crystal	symmetry	system	method	remark	result
polar orthorhombic HfO₂	Pca2₁	point defect Hᵢ, charge +1, C1 symmetry, local vibrational mode: the 2nd highest of 3, a bend or wag of H across its bond to O	PBEsol at r²SCAN's lattice	-	harmonic wavenumber 931 cm-1
O vacancy near the interface of monoclinic ZrO₂(001) on amorphous SiO₂	-	1.5 Å into the monoclinic ZrO2 from interface 1, at a site bonded to 3 Zr	TASK	one site in one model; includes a wider rearrangement of the stack; the same calculation in HSE06 missed its lab check	effective correlation energy U (charge +1) 0.97 eV